Calculated properties

PBEsol on rescaled r2SCAN geometries run on RhSi (Pnma), B bound to the Si vacancy, boron with 6 Rh and 2 Si in its coordination shell (remark: not checked against measurements) finished: interstitial B–vacancy binding energy without zero-point correction (positive = attractive) = 2.62 eV, trapping energy of interstitial boron at the vacancy (positive if trapping is favourable, including r2SCAN zero-point energy) = 2.66 eV
r2SCAN+rVV10 run on lanthanum- and tantalum-codoped HfO2, space group Pbcn (No. 60), cation-site fractions 3.12% La and 3.12% Ta, relaxed lattice parameters and positions (zero stress), one Hf30LaTaO64 SQS, no configurational averaging finished: CN_eff(O) = 2.9, average bond distance of O to its bonded neighbors = 2.080 angstrom
transition-state theory on r2SCAN+rVV10 run on single Ir adatom at an Cu-substituted B-type step of Ir(111), with every second edge atom replaced by Cu (remark: this method missed its lab check on barriers; the adatom is metastable, as it's lower once it enters or rearranges the surface; the added element's arrangement is assumed) finished: Γ_hop per path for step descent at 25 °C = 1.7e-10 s⁻¹, Γ_hop per path for step descent at 100 °C = 4.7e-06 s⁻¹, Γ_hop per path for step descent at 250 °C = 0.56 s⁻¹, Γ_hop per path for step descent at 400 °C = 360 s⁻¹
binary-encounter-Bethe (BEB) theory on Hartree-Fock orbitals with an ωB97M-V threshold run on gaseous GeMe(NH2)2, name: diamido(methyl)germanium (remark: not checked against measurements) finished: electron collisional ionisation rate coefficient in a Maxwellian plasma with kT_e = 2 eV = 6.4e-16 m³/s, electron collisional ionisation rate coefficient in a Maxwellian plasma with kT_e = 3 eV = 3.6e-15 m³/s, electron collisional ionisation rate coefficient in a Maxwellian plasma with kT_e = 5 eV = 1.8e-14 m³/s, electron collisional ionisation rate coefficient in a Maxwellian plasma with kT_e = 10 eV = 8.5e-14 m³/s
optB86b-vdW on r2SCAN geometries run on NTi2 (P4_2/mnm), Si diffusion via vacancies, substitutional on the Ti site, paired with V_Ti (remark: the same calculation in r2SCAN missed its lab check) finished: diffusion activation energy at constant vacancy concentration = 1.66 eV
RPBE//rev-vdW-DF2 run on SiH3SiH2 adsorbed on the CO-precovered Si-terminated CoSi2(111) surface (3.6 CO/nm²), simulation cell of 1.12 nm² in the surface plane (remark: the same calculation in rev-vdW-DF2 missed its lab check on clean surfaces; a bond is so stretched that an adsorbate may be little more than its pieces) finished: change in E_ads with respect to the pristine surface (positive = less strongly bound) = 0.67 eV
ωB97X-D3(BJ) run on gaseous SiCpH2, name: (cyclopentadienyl)dihydridosilicon finished: Hirshfeld charge on Si = 0.22 e, Hirshfeld charge of the cyclopentadienyl ligand = -0.07 e, stockholder (Hirshfeld) charge on each H atom attached solely to the central Si = -0.08 e, Hirshfeld atomic spin population of silicon = 0.77, Hirshfeld α − β electron population of the cyclopentadienyl ligand = 0.13, Hirshfeld ρ_s per terminal H at the central Si = 0.05
harmonic transition-state theory on optB88-vdW//rev-vdW-DF2 run on surface reaction CH3OH(ads) → CH2OH(ads) + H(ads) on Ru(0001) precovered with 1.3 ethylcyclopentadienyl groups per nm², simulation cell of 1.59 nm² in the surface plane (remark: the same calculation in rev-vdW-DF2 missed its lab check on clean surfaces' barriers; any barrier to entering the layer is left out) finished: log10 of the probability of reaction per impinging gas molecule at 300 °C, provided the layer does not block it = -4.6
LAK + Boltzmann transport with a constant mean free path run on Ge3Lu3Ru2 (Cmcm), r2SCAN-relaxed structure, a < b < c (remark: not checked against measurements) finished: transverse orbital magnetoresistance ratio averaged over three axes for field times mean free path of 100 T nm = 1.5 %, transverse orbital magnetoresistance ratio averaged over three axes for field times mean free path of 1000 T nm = 38 %, ordinary (orbital) longitudinal magnetoresistance averaged over three axes at a field–mean-free-path product of 100 T nm = 0.58 %, ordinary (orbital) longitudinal magnetoresistance averaged over three axes at a field–mean-free-path product of 1000 T nm = 10 %
r2SCAN on HSE06 geometries run on monoclinic ZrO2 (P21/c), vacancy of O next to interstitial H, charge -2, spin 1/2, on the O site with 4 Zr at a mean 2.21 Å, about C1 symmetry, nucleus: O with 3 Zr at 2.05 to 2.15 Å, 5.19 Å from the atom with the most spin finished: ¹⁷O quadrupolar coupling constant C_Q = -0.83 MHz, Voronoi spin population of the atom = 0.009 electrons
r2SCAN on HSE06 geometries run on HfZrO4 (Pc), Ti on Hf's site, polar orthorhombic phase, Hf and Zr in alternate (001) planes, charge -2, spin 1, about C1 symmetry, nucleus: Hf with 7 O at 2.06 to 2.23 Å, 3.46 Å from the atom with the most spin finished: Voronoi spin population of the atom = 0.011 electrons
PBEsol on rescaled r2SCAN geometries run on AlRu (Pm-3m), freestanding (111) thin film (t = 0.43 nm), 5 atomic layers, symmetric Al termination (remark: not checked against measurements) finished: formation energy per atom relative to the bulk compound at 0 K (chemical potential of excess atoms taken from aluminum metal) = 0.811 eV/atom, excess energy per unit nominal surface area at 0 K with metallic aluminum as the reference for surplus atoms = 2.12 J/m2
optB88-vdW//rev-vdW-DF2 run on CH3O surface species on ScSi(010) with Sc and Si in the topmost layer (axis lengths c < a < b) (remark: the same calculation in rev-vdW-DF2 missed its lab check) finished: ΔE_f (vs. CH4(g), H2O(g), H2(g)) = -0.84 eV
DFT (r2SCAN) run on In-Ga-Zn oxide (amorphous, 4:1:1 metal atomic ratio), In atom (bonded to 5 O; 3.91 Å from the defect) at an O vacancy (charge 0; the missing O was bonded to 2 In and 2 Ga; nearest metals Ga at 1.5 Å, Ga at 1.7 Å, In at 2.3 Å, In at 2.4 Å and Ga at 3.4 Å) (remark: not checked against measurements; a learned potential made the glass; the structure isn't a minimum in HSE06; with the core hole its sign may differ) finished: initial-state ΔBE(In 1s) vs. the In mean in the defect-free film = -0.10 eV, initial-state chemical shift of the In 1s XPS binding energy from the same atom's defect-free value = -0.08 eV
r2SCAN on HSE06 geometries run on corundum (Al2O3), complex of an Al vacancy defect and a H interstitial (Vac_Al–H_i), charge 0, spin 1, about C1 symmetry, nucleus: O with 3 Al at 1.87 to 1.99 Å, with the most spin (remark: the ground state is unsure) finished: ¹⁷O quadrupolar coupling constant C_Q = -11.3 MHz, Voronoi spin population of the atom = 0.715 electrons
HSE06 ΔSCF run on model 2 of the amorphous SiO2/amorphous InGaZnO4 heterostructure, O atom (bonded to 2 Ga at 1.86 to 1.96 Å and 1 Zn at 1.93 Å; 3.1 Å from the defect's centre; 3.4 Å into the amorphous InGaZnO4 from the interface) at an O vacancy with added 2 F (charge 0; 2.9 Å into the amorphous InGaZnO4 from the interface) in a stack (remark: atoms' shifts narrowly missed their lab check; one small model of the interface; includes a wider rearrangement of the stack) finished: O 1s BE shift vs. the same atom without the defect = -0.72 eV
hybrid DFT (HSE06) run on monoclinic HfO2 (P2_1/c), complex of a F interstitial and a H interstitial (F_i–H_i), charge -1, spin 1/2, about C1 symmetry, nucleus: O with 4 Hf at 2.14 to 2.27 Å, 2.15 Å from the atom with the most spin (remark: this charge is never the stable one) finished: ¹⁷O isotropic hyperfine coupling constant = -1.72 MHz, ¹⁷O anisotropic HFCC A_aniso (A∥ = A_iso + 2A_aniso) = -6.59 MHz, ¹⁷O quadrupolar coupling constant C_Q = 0.33 MHz, quadrupolar asymmetry parameter η_Q = 0.26, Voronoi spin population of the atom = 0.081 electrons, local p-channel spin population (PAW-sphere projection) = 0.018 electrons
ωB97M-V//ωB97X-D3(BJ) run on gas-phase dissociative electron attachment e⁻ + MoCp(NH2)2 → MoCp(NH2) + NH2⁻ (remark: not checked against measurements; a ground state's spin is unsure) finished: thermodynamic threshold (T = 0 K) = 2.51 eV
DFT (r2SCAN) run on glassy Ga2O3, O atom (bonded to 3 Ga; 2.70 Å from the defect) at an O vacancy (charge 0; the missing O was bonded to 3 Ga; nearest metals Ga at 1.1 Å, Ga at 1.7 Å, Ga at 2.6 Å, Ga at 3.1 Å and Ga at 3.5 Å) (remark: such values missed their lab check; a learned potential made the glass) finished: oxygen-17 quadrupolar coupling C_Q = 5.77 MHz, η_Q = 0.30
transition-state theory on optB88-vdW//r2SCAN+rVV10 run on Co(0001) (clean surface), reaction [C4H9S]* + MoO2Cl2 → Cl* + [C4H9S]MoO2Cl at a full inhibitor layer of butanethiol (bound by BuSH → C4H9S* + ½ H2; 6.1 per nm²), surface cell area 1.47 nm², p = 10 Pa (remark: not checked against measurements; from a constrained structure, not a true saddle; the separated products may be too high; the top may be a constrained point on the way into the layer; with estimated vibrations) finished: log10(net TOF / s⁻¹) at 250 °C, without competing reactions = -22.4, log10(net TOF / s⁻¹) at 400 °C, without competing reactions = -17.5, log10(net TOF / s⁻¹) at 550 °C, without competing reactions = -14.3
DFT (r2SCAN) run on (11-27) twin in WC-type TaN finished: r_min(N–N) = 2.53 angstrom, shortest N···Ta contact = 2.03 angstrom, r_min(Ta–Ta) = 2.71 angstrom
PBE0-D3(BJ) on r2SCAN+rVV10 geometries run on a-SiO2 (normal density, bond-switching model), one CO molecule, in the ring of 10 Si and 10 O atoms forming one cell's bottleneck, centred 2.5 Å from the nearest atom of the undisturbed network, closest approach 2.68 Å (O to O) (remark: not checked against measurements; the glass is a bond-switching model) finished: energy barrier for permeation from the gas phase to the highest saddle point on the most favourable path through the glass = 0.28 eV, activation energy for diffusion, from the most stable site to the top of the easiest path through the glass = 0.63 eV
r2SCAN+rVV10 run on CHF3 adsorbed on the hydroxylated (110) surface of rutile SnO2 carrying 4.7 terminal and 4.7 bridging OH per nm², coverage 0.78 × 10¹⁴ cm⁻², molecular state (remark: not checked against measurements; depends on the slab's thickness) finished: adsorption energy E_ads (negative = exothermic) = -0.33 eV
ωB97M-V//ωB97X-D3(BJ) run on the gas-phase dissociation WOCl4(PMe3)⁺ (in loosely held pieces) → WOCl4 + PMe3⁺ (remark: not checked against measurements) finished: dissociation energy (T = 0 K) = 0.41 eV
PBEsol on r2SCAN+rVV10 geometries run on perovskite-type SrTiO3 in which yttrium replaces 3 of the strontium atoms and aluminum replaces 3 of the titanium atoms in 8 formula units, space group P1, single quasi-random configuration, relaxed stress-free cell, referred to pseudocubic axes a ≤ b ≤ c (remark: not checked against measurements) finished: mean Z*_aa(Sr) = 2.57 e, mean strontium dynamical effective charge along the b axis = 2.55 e, avg. Sr Born effective charge (BEC, cc component) = 2.68 e, mean Z*_aa(Y) = 3.92 e, mean yttrium dynamical effective charge along the b axis = 4.03 e, avg. Y Born effective charge (BEC, cc component) = 3.85 e
ωB97X-D3(BJ) run on gaseous CClBr3, name: tribromochloromethane finished: distance between C and Cl = 1.752 angstrom, distance from central C to ligand Br = 1.923 angstrom, θ_Br-C-Br = 109 °, Br–C–Cl interatomic angle = 110 °
ωB97X-D3(BJ) run on gaseous [(CuF)2]⁺, doublet, cation of: copper monofluoride dimer finished: lowest Hirshfeld spin population on a single F atom = 0.01, maximum Hirshfeld spin population on a single F atom = 0.14
B2GP-PLYP-D3(BJ)//ωB97X-D3(BJ) run on the gas-phase ion-pair formation e⁻ + RhCl(PF3)2 → RhCl(PF3)⁻ + PF3⁺ + e⁻ (remark: not checked against measurements) finished: thermodynamic threshold (T = 0 K) = 10.26 eV
r2SCAN+rVV10 run on Rh_6 on clean Ti-terminated TiN(111), most stable structure located, not reacted with the substrate (remark: this method missed its lab check; a larger cell may hold a lower, longer shape; the slab's magnetism may be an artefact) finished: formation energy per metal atom (reference: bulk metal) = -0.63 eV, E_b = (E_slab + n E_atom − E_cluster/slab)/n = 6.42 eV, energy to split into supported clusters of 4 and 2 atoms = 0.46 eV, energy to split into supported clusters of 3 and 3 atoms = 0.49 eV
r2SCAN with HSE06 band edges run on beta-Si3N4 (P63/m), Nb on Si's site, in the growth that favours it most, with chemical potentials relative to the elements of -1.63 eV for Nb and -1.6 eV for Si (remark: not checked against measurements) finished: formation energy E_f of the defect with charge +1 for a Fermi level at the top of the valence band = 0.09 eV, formation energy E_f of the defect with charge 0 for a Fermi level at the top of the valence band = 2.83 eV, formation energy E_f of the defect with charge -1 for a Fermi level at the top of the valence band = 6.88 eV, formation energy E_f of the defect with charge -2 for a Fermi level at the top of the valence band = 12.07 eV, midgap formation energy = 2.83 eV
scalar-relativistic LDA run on isolated Ar⁰–Xe⁰ atom pair, lowest state found, E(AB) − E(A) − E(B) (remark: the same calculation in r2SCAN missed its lab check on noble gases' repulsion below 80 eV) finished: interaction energy ΔE_int at 0.6 Å = 997.3 eV, interaction energy ΔE_int at 0.7 Å = 604.3 eV, interaction energy ΔE_int at 0.8 Å = 392.9 eV, interaction energy ΔE_int at 0.9 Å = 266.3 eV, interaction energy ΔE_int at 1 Å = 185.6 eV, interaction energy ΔE_int at 1.1 Å = 130.8 eV
B2GP-PLYP-D3(BJ)//ωB97X-D3(BJ) run on gaseous V(OH)4⁻, triplet, anion of: tetrahydroxovanadium (remark: the singlet is spin-contaminated, so the true gap is probably about twice this) finished: relative electronic energy of the singlet (triplet = 0) = 0.61 eV